Task: estimate the r2SCAN+rVV10 result for HfTa2Co4Ge2Si2 [Immm] (remark: doubtful: it includes the strain energy of another functional's geometry).
Answer: ΔH_mix relative to Ta₃Co₄Ge₂Si₂ (Immm) and Hf₃Co₄Ge₂Si₂ (Immm) -23.51 meV/atom